Simulation summary

Calculations on neutral Y_Sc in YScPd2 (space group Fm-3m, No. 225) (32-atom cell) with PBEsol yield a mean density of states in a window of roughly ±0.4 eV centred on E_F of 0.694 states/eV per atom.

Calculations on CdAl4As4Se (space group R3m, No. 160) with r2SCAN yield a formation energy per atom of -0.6 eV atom⁻¹.

Calculations on neutral V_In in Ti4InSbN2 (space group P-6m2, No. 187) (32-atom cell) with HSE06 yield a mean density of states in a window of roughly ±0.4 eV centred on E_F of 0.461 states/eV per atom.

Calculations on Pd4Cu3In2 (space group C2/m, No. 12) with MACE-MPA-0 (machine-learned potential) yield a volume of 15 A^3/atom.

Calculations on Sn substituting for As (site 1 of 4) in InGa3P2As2 (space group R3m) (1 in 12) with HSE06 (remark: doubtful: the k-mesh, or the interpolation on it, may be too coarse) yield a net μ_spin per cell of 0.000 μB and a maximum spin magnetic moment on a single atom of 0.000 μB.

Calculations on ScHfAg4(101) (space group P4/mmm, No. 123) (13.0 Å film) with MS1 (remark: doubtful: it includes the strain energy of another functional's geometry) yield a surface formation energy of 1.8 J m⁻².

With PBEsol, we obtain for Na_Ag in 2H-Ag (1 in 36) an energy of substitution of 0.1 eV.

With HSE06, we obtain for TaMoN(110) (space group P4/nmm, No. 129) (6.5 Å film) an electron work function of 3.8 eV.

Calculations on Al_Ga (site 3 of 4) in Ga4SeS3 (space group P-6m2, No. 187) (1 in 32) with MS1 yield a calculated largest energy gap near the Fermi level of 1.841 eV and a calculated energy separation between the highest filled and lowest empty states of 1.841 eV.

Calculations on Mn_Cd (next to 1 Se and 3 Te) in Cd2Hg2SeTe3 (space group Pm, No. 6) (1 in 8) with HSE06 (remark: doubtful: it includes the strain energy of another functional's geometry) yield an energy of substitution of -0.3 eV.

With r2SCAN, we obtain for Ca3ZnAl3Ge2(10-10) (space group P-62m, No. 189) (12.1 Å film) a mean distance to the closest neighbouring atom of 2.759 angstrom, a slab thickness between the outermost nuclei of 11.20 angstrom and a minimum distance between any two atoms of 2.608 angstrom.

With PBEsol, we obtain for neutral V_Ge (site 2 of 3) in Si2CGe (space group Pmm2, No. 25) (48-atom cell) a mean density of states in a window of roughly ±0.4 eV centred on E_F of 0.151 states/eV per atom.

Calculations on MgCd2Se2Te(11-20) (space group P3m1, No. 156) (8.7 Å film) with WC (remark: doubtful: it includes the strain energy of another functional's geometry) yield a surface formation energy of 0.4 J m⁻².

With r²SCAN+D3(BJ)-ATM, we obtain for Bi_V (site 2 of 2) in Mo2V2S3Se5 (space group Pm, No. 6) (1 in 4) an energy of substitution of 4.9 eV.

Calculations on YAu3 (space group Pmmn, No. 59) with r2SCAN yield an a-axis lattice constant of 5.015 angstrom, a cell length b of 6.203 angstrom, a unit-cell parameter c of 5.102 angstrom, a density ρ of 14.22 g/cc, a mean distance to the closest neighbouring atom of 2.941 angstrom and an average distance from Y to its 12 nearest neighbors of 3.045 angstrom.

Calculations on Ba2CoB2O6(100) (space group C2/m, No. 12) (8.3 Å film) with r2SCAN (remark: not the ground state) yield a maximum spin magnetic moment on a single atom of 2.620 μB.

Calculations on Cr_V in CaV2O6 (space group C2/m, No. 12) (16.7% Cr) with PBEsol yield a calculated largest energy gap near the Fermi level of 1.722 eV and a calculated energy separation between the highest filled and lowest empty states of 0.667 eV.

With r2SCAN, we obtain for Be2Zn4TeSe5 (space group Cm, No. 8) an orientationally averaged effective hole mass (harmonic average) of 0.339 mₑ, an isotropic shear modulus μ (Hill approximation) of 33.14 GPa, an isotropic Young's modulus in the Voigt–Reuss–Hill (VRH) scheme of 85.00 GPa, an alloy formation enthalpy from the P3m1 parent compounds BeZn2Te3 and BeZn2Se3 of 32.43 meV per atom, a ν (Hill average) of 0.282 and a v_L (polycrystal) of 4.640 km s⁻¹.

Calculations on Al_Si in Nb4ZnSi (space group P4/mcc, No. 124) (1 in 4) with r2SCAN yield an energy of substitution of 1.3 eV.

Calculations on HfTiPt2Se8 (space group P2/m, No. 10) with vdW-DF-cx yield a mean density of states in a window of roughly ±0.4 eV centred on E_F of 0.256 states/eV per atom.

Calculations on Mo_V in Nb2VRh (space group P42/mmc, No. 131) (1 in 8) with r2SCAN yield an a-axis lattice constant of 5.055 angstrom, a unit-cell parameter c of 5.003 angstrom, a ⟨d⟩ from the doped site to its 14 NNs of 2.940 angstrom and an atomic volume change ΔΩ/Ω_0 of 0.359 %.

With DD-PBE0, we obtain for Bi_Hf in Ca2HfO4 (space group Pbam, No. 55) (1 in 4) (remark: doubtful: the run may have ended in a false, metastable or unconverged electronic or spin state) a calculated largest energy gap near the Fermi level of 3.073 eV, a calculated energy separation between the highest filled and lowest empty states of 0.000 eV, a net μ_spin per cell of 0.000 μB and a maximum spin magnetic moment on a single atom of 0.000 μB.

Calculations on Mg2Zn2SiGeO8 (space group Cm, No. 8) with rigid-ion Morse (force field) yield a volume of 12 A^3/atom.

Calculations on the (100) surface of Ag2Zn8Ga (space group C2/m) (6.7 Å film) with N12 yield an electron work function of 4.1 eV.